DFT results

## gas-phase dissociative electron attachment e⁻ + SiH2(tBu) → SiH2⁻ + tBu
r²SCAN-D4//ωB97X-D3(BJ) results
remark: not checked against measurements
thermochemical threshold energy at 0 K: 1.04 eV